Simulation summary

With r2SCAN+rVV10, we obtain for PdO₂ (palladium dioxide) (P6₃mc) (evaluated at temperature T = 600 K) a frequency ω at which the normalized cumulative κL reaches 50% of 139 cm-1 and a frequency ω at which the normalized cumulative κL reaches 90% of 251 cm-1.
With r²SCAN, we obtain for CuAlSeS (Cc) (evaluated at temperature T = 300 K) a frequency ω at which the normalized cumulative κL reaches 50% of 35 cm-1 and a frequency ω at which the normalized cumulative κL reaches 90% of 64 cm-1.
With r²SCAN, we obtain for simmonsite (Na₂LiAlF₆) (evaluated at temperature T = 300 K) a frequency ω at which the normalized cumulative κL reaches 50% of 67 cm-1 and a frequency ω at which the normalized cumulative κL reaches 90% of 303 cm-1.
With r²SCAN, we obtain for TbBi₂O₄I (P4/mmm) (evaluated at temperature T = 600 K) a frequency ω at which the normalized cumulative κL reaches 50% of 62 cm-1 and a frequency ω at which the normalized cumulative κL reaches 90% of 303 cm-1.
Calculations on Sc₆SeO₁₂ (R3̄) (evaluated at temperature T = 600 K) with r²SCAN yield a frequency ω at which the normalized cumulative κL reaches 50% of 92 cm-1 and a frequency ω at which the normalized cumulative κL reaches 90% of 293 cm-1.
With r2SCAN+rVV10, we obtain for RbAuCl4 (C2/c) (at 300 K) a frequency ω at which the normalized cumulative κL reaches 50% of 25 cm-1 and a frequency ω at which the normalized cumulative κL reaches 90% of 71 cm-1.
With r²SCAN, we obtain for arsenopyrite-type RuSbTe (P21/c) (at 300 K) a frequency ω at which the normalized cumulative κL reaches 50% of 66 cm-1 and a frequency ω at which the normalized cumulative κL reaches 90% of 139 cm-1.
Calculations on GaAlS₃ (Cmc2₁) (evaluated at temperature T = 600 K) with r2SCAN+rVV10 yield a frequency ω at which the normalized cumulative κL reaches 50% of 58 cm-1 and a frequency ω at which the normalized cumulative κL reaches 90% of 144 cm-1.
Calculations on K₂ReI₆ (potassium hexaiodorhenate(IV)) (P2₁/c) (evaluated at temperature T = 300 K) with r2SCAN+rVV10 yield a frequency ω at which the normalized cumulative κL reaches 50% of 16 cm-1 and a frequency ω at which the normalized cumulative κL reaches 90% of 70 cm-1.
With r²SCAN, we obtain for Sc₂S₃ (scandium sesquisulfide) (C2/m) (evaluated at temperature T = 300 K) a frequency ω at which the normalized cumulative κL reaches 50% of 70 cm-1 and a frequency ω at which the normalized cumulative κL reaches 90% of 177 cm-1.
Calculations on BaTb₂ZnO₅ (Pnma) (evaluated at temperature T = 300 K) with r²SCAN yield a frequency ω at which the normalized cumulative κL reaches 50% of 50 cm-1 and a frequency ω at which the normalized cumulative κL reaches 90% of 151 cm-1.
With r²SCAN, we obtain for Ca₅MnS₆ (C2/m) (evaluated at temperature T = 300 K) a frequency ω at which the normalized cumulative κL reaches 50% of 66 cm-1 and a frequency ω at which the normalized cumulative κL reaches 90% of 251 cm-1.
With r²SCAN, we obtain for InGaS₃ (P6₁) (evaluated at temperature T = 600 K) a frequency ω at which the normalized cumulative κL reaches 50% of 26 cm-1 and a frequency ω at which the normalized cumulative κL reaches 90% of 50 cm-1.
Calculations on SrSO₄ (strontium sulfate) (P2₁/c) (evaluated at temperature T = 300 K) with r²SCAN yield a frequency ω at which the normalized cumulative κL reaches 50% of 55 cm-1 and a frequency ω at which the normalized cumulative κL reaches 90% of 157 cm-1.
With r²SCAN, we obtain for LaMg₂NbN₄ (Pmn2₁) (evaluated at temperature T = 600 K) a frequency ω at which the normalized cumulative κL reaches 50% of 53 cm-1 and a frequency ω at which the normalized cumulative κL reaches 90% of 242 cm-1.
With r²SCAN, we obtain for ErS₂ (P2₁/c) (evaluated at temperature T = 600 K) a frequency ω at which the normalized cumulative κL reaches 50% of 48 cm-1 and a frequency ω at which the normalized cumulative κL reaches 90% of 138 cm-1.
Calculations on Ca2CoWO6 (P21/c) (at 600 K) with r2SCAN+U yield a frequency ω at which the normalized cumulative κL reaches 50% of 71 cm-1 and a frequency ω at which the normalized cumulative κL reaches 90% of 264 cm-1.
Calculations on tetragonal zirconium oxysulfide (evaluated at temperature T = 300 K) with r²SCAN yield a frequency ω at which the normalized cumulative κL reaches 50% of 124 cm-1 and a frequency ω at which the normalized cumulative κL reaches 90% of 415 cm-1.
Calculations on Co₂GeO₄ (cobalt orthogermanate) (R3̄m) (evaluated at temperature T = 600 K) with r2SCAN+U yield a frequency ω at which the normalized cumulative κL reaches 50% of 81 cm-1 and a frequency ω at which the normalized cumulative κL reaches 90% of 193 cm-1.
With r2SCAN+U, we obtain for AlCrSnO₆ (P4₂nm) (evaluated at temperature T = 300 K) a frequency ω at which the normalized cumulative κL reaches 50% of 89 cm-1 and a frequency ω at which the normalized cumulative κL reaches 90% of 236 cm-1.
With r2SCAN+rVV10, we obtain for SrAgBiSe₃ (P2₁/m) (evaluated at temperature T = 300 K) a frequency ω at which the normalized cumulative κL reaches 50% of 24 cm-1 and a frequency ω at which the normalized cumulative κL reaches 90% of 99 cm-1.
Calculations on CaZnOS (calcium zinc oxysulfide) (Cmc2₁) (evaluated at temperature T = 600 K) with r²SCAN yield a frequency ω at which the normalized cumulative κL reaches 50% of 58 cm-1 and a frequency ω at which the normalized cumulative κL reaches 90% of 175 cm-1.
With r²SCAN, we obtain for CaLaAlO₄ (I4mm) (evaluated at temperature T = 300 K) a frequency ω at which the normalized cumulative κL reaches 50% of 83 cm-1 and a frequency ω at which the normalized cumulative κL reaches 90% of 436 cm-1.
With r2SCAN+U, we obtain for NiCoGaO₄ (P4₁22) (evaluated at temperature T = 300 K) a frequency ω at which the normalized cumulative κL reaches 50% of 79 cm-1 and a frequency ω at which the normalized cumulative κL reaches 90% of 144 cm-1.